Computed values

amorphous SiO₂ surface with Si-CH₃ species at an areal density of 4.1 nm⁻², C atom (in a molecule with no bond to the surface; bonded to 2 H, C and Si) of intact adsorbed Si(nPr)(OMe)3, θ = 0.69 nm⁻² | r2SCAN+rVV10 (remark: one small patch, and a learned potential made the glass) | length of the C–H bond 1.10 Å | bond distance R(C–C) 1.53 Å | length of the C–Si bond 1.85 Å | height above the topmost non-hydrogen atom of the adsorbate-free surface 1.8 Å
Ru(0001) surface with a 1/4 ML p(2×2) oxygen adlayer in hcp hollow sites, C atom (in C6H6Mo; bonded to H, 2 C and Mo; one of 6 alike) of reacted Mo(C6H6)2 (split into C6H6Mo (on O and Ru) and C6H6 (with no bond to the surface)), θ = 0.99 nm⁻² | r2SCAN+rVV10 (remark: other products may be lower) | length of the C–H bond 1.08 Å | bond distance R(C–C) 1.42 Å | length of the C–Mo bond 2.30 Å | height above the topmost non-hydrogen atom of the adsorbate-free surface 2.5 Å
(-111)-oriented monoclinic HfO₂ after surface hydroxylation (2.3 × 10¹⁴ terminal and 2.3 × 10¹⁴ bridging OH groups/cm²), C atom (bonded to H and 2 C; one of 3 alike) of intact adsorbed MgCp2, θ = 0.76 nm⁻² | r2SCAN+rVV10 (remark: partly dissociated, with a bond stretched by over 18%) | length of the C–H bond 1.08 Å | shortest C–C bond length 1.38 Å | longest C-C bond distance 1.43 Å | height above the topmost non-hydrogen atom of the adsorbate-free surface 1.2 Å
bare Mo(110), C atom (bonded to H, 2 C and Ru; one of 4 alike) of intact adsorbed tricarbonyl(1,3-cyclohexadiene)ruthenium, coverage 0.89 per nm² | r2SCAN+rVV10 | length of the C–H bond 1.09 Å | shortest C–C bond length 1.42 Å | longest C-C bond distance 1.51 Å | length of the C–Ru bond 2.26 Å | height above the topmost non-hydrogen atom of the adsorbate-free surface 4.1 Å